* I4/mmm Ba2ZnN2(110) on P42/mnm MgF2(101), fit 2: r2SCAN+rVV10 ideal work of separation (W_sep) 0.515 J/m2, minimum interfacial distance 2.11 angstrom, interfacial dipole shift -0.994 eV
* Hf(0001) on body-centered cubic W(110): r2SCAN+rVV10 ideal work of separation (W_sep) 4.98 J/m2, minimum interfacial distance 2.68 angstrom, work function difference (Hf minus W) -0.282 eV
* InGaP2(112) [zincblende (110)] on hexagonal MoS2(0001): r2SCAN+rVV10 ideal work of separation (W_sep) 0.271 J/m2, minimum interfacial distance 3.28 angstrom, interfacial dipole shift -0.0548 eV
* Na2Se(110) on Ge(110), coincidence cell 2: r2SCAN+rVV10 ideal work of separation (W_sep) 0.772 J/m2, minimum interfacial distance 2.50 angstrom, interfacial dipole shift -1.51 eV